{"formula": "Na2CuAs", "sg": "No. 63", "xc": "GGA-PBE", "ρ [g/cm³]": 3.58, "decomposition energy ΔE_d (compound minus competing phases) [meV atom⁻¹]": -32, "cohesion energy [eV per atom]": 2.54}